| compound | case | theory | remark | result |
|---|---|---|---|---|
| CH3N(CH3)CH2CH2 adsorbed on Al-terminated Ni2Al3(10-11) | - | rev-vdW-DF2 | this method missed its lab check | energy of formation from CH₄(g), NH₃(g) and H₂(g) 1.83 eV |
| Ga substituting for Hf near the a-HfO₂/a-InGa₃Zn₂O₈ interface | 5.8 Å into the amorphous HfO2 from interface 2, at a site bonded to 7 O, Fermi level at the VBM of amorphous InGa3Zn2O8, against α-Ga and hcp Hf | HISS | one site in one model; includes a wider rearrangement of the stack; a hybrid's energy for a metal is a doubtful reference; not checked against measurements | formation energy for a defect charge of -1 8.78 eV |
| SiH₃SiHSiH₃ on nickel-terminated δ-Ni₂Si(100) (axes b < a < c) with a pre-existing silicon coverage of 13.4 atoms per nm² | supercell area of 1.05 nm² | r2SCAN+rVV10//rev-vdW-DF2 | the same calculation in rev-vdW-DF2 missed its lab check on clean surfaces; the surface itself rearranges | ΔE_form (ref. SiH₄(g) and H₂(g)) -1.41 eV |
| atomic H adsorbed on Ru(10-15) precovered with 1.8 dmpd per nm² | 1.69 nm² cell, dmpd: 2,4-dimethylpentadienyl | rev-vdW-DF2 | this method missed its lab check on clean surfaces | reaction energy of formation from gaseous H₂ -0.65 eV |
| germanium vacancy (V_Ge) near the interface of SiO₂ with (110)-oriented Si₀.₇₅Ge₀.₂₅ biaxially strained to match silicon | 2.9 Å into the Si₀.₇₅Ge₀.₂₅ from interface 1, site bonded to 1 Ge + 3 Si, EF at the Si₀.₇₅Ge₀.₂₅ VBM, vs. Ge | r2SCAN | one site in one model; a nearby site is lower; a lower state of another sort isn't counted; not checked against measurements | formation energy for a defect charge of +1 3.72 eV |
| an O vacancy near the interface of HfO2/SiO2 on Si(001) (model 2) | 0.1 Å into the amorphous SiO2 from interface 3, the second interface of SiO2 with HfO2, at a site bonded to 1 Hf + 1 Si, Fermi level at the VBM of Si, against O2 molecules | HSE06 | one site in one model; a nearby site is lower; a lower state of another sort isn't counted; includes a wider rearrangement of the stack; not converged with the cell's size; not checked against measurements | formation energy for a defect charge of +2 4.44 eV |
| H_i near the a-SiO₂/1L-MoS₂ interface | 0.4 Å into the monolayer MoS2 from interface 1, bonded to 1 O at charge +1, bonded to 1 S at charge -1, Fermi level at the VBM of monolayer MoS2, against H2 molecules | HSE06+D3(BJ) | one site in one model; not checked against measurements | formation energy for a defect charge of 0 1.49 eV; formation energy for a defect charge of -1 3.26 eV |
| H_O (one H on an O site) in amorphous In-Ga-Mg oxide with In:Ga:Mg = 1:1:1 | averaged over sites, EF = CBM, ½O₂ and ½H₂ references | HSE06 | a learned potential made the glass; not checked against measurements; some of its traps are shallow in r2SCAN, and may ionise in a larger cell | energy of formation for charge state -1 4.19 eV |
| Rh(hfac) adsorbed on Rh(100) | hfac: hexafluoroacetylacetonate | r2SCAN+rVV10//rev-vdW-DF2 | the same calculation in rev-vdW-DF2 missed its lab check; a bond is so stretched that an adsorbate may be little more than its pieces | formation energy w.r.t. Rh(s) + H₂O(g) + CH₄(g) + HF(g) + H₂(g) 8.95 eV |
| O-site F in amorphous In-Zn mixed oxide ([In]:[Zn] = 1:3) | site: O, original neighbors: Zn 1.95 Å, Zn 1.99 Å, Zn 2.04 Å, In 2.08 Å, Fermi level: CBM, reference states: ½F₂ and ½O₂ | HISS | a learned potential made the glass; not checked against measurements; one site in one model; may include the glass's own relaxation; includes a lasting rearrangement of the glass | energy of formation for charge state +1 -1.59 eV |
| a Si vacancy near the interface of HfO2/SiO2 on Si0.75Ge0.25(001) strained to Si | 3.1 Å into the Si0.75Ge0.25 from interface 4, the lower (001) face of Si0.75Ge0.25 against SiO2, at a site bonded to 2 Ge + 2 Si, Fermi level at the VBM of Si0.75Ge0.25, against Si | HSE06 | one site in one model; a nearby site is lower; a lower state of another sort isn't counted; not converged with the cell's size; not checked against measurements | formation energy for a defect charge of +1 3.66 eV |
| cyclo[CCHCHCHCHCH] adsorbed on Ru/Si-terminated CsCl-type RuSi(110) precovered with 12.3 Si per nm² | supercell area of 0.97 nm² | optB88-vdW//rev-vdW-DF2 | the same calculation in rev-vdW-DF2 missed its lab check on clean surfaces; the surface itself rearranges | ΔE_form (ref. CH₄(g) and H₂(g)) 6.06 eV; weakening of adsorption relative to the clean surface (positive if weaker) -0.10 eV |